Simulation summary

[PBE] ordered HfS0.5Se0.5Te (C2/m): density = 7.103 g/cm³, mean distance to the nearest neighbour = 2.701 Å, lattice constant a = 13.38 Å, lattice constant b = 7.714 Å, lattice constant c = 8.178 Å, β of the conventional cell = 126.7 °